Calculated properties

Crystal, Space group, Functional, Elastic stiffness constant C33 [GPa], Elastic stiffness constant C44 [GPa], Isotropic Poisson ratio (VRH), v_L (polycrystal) [km/s], v_t (polycrystal) [km/s], Elastic Debye temperature θ_D [K]
Al5Cu2Ni2Pt, P4mm, PBEsol, 179.4, 104.8, 0.351, 5.530, 2.652, 380.5